Compound & Case & Method & Remark & Change from the bulk in the spacing between cation layers 1 and 2 (counted from the surface, mean of both faces) [%] \\
\hline
a free-standing (101) film of 5 cation layers cut from tetragonal (P42/nmc) ZrO2 & indexed on a 3.6 × 3.6 × 5.2 Å cell, at +3% biaxial strain, bare & r²SCAN+rVV10 & this method missed its lab check; it may have no barrier to the lower form; only metastable & -1.0 \\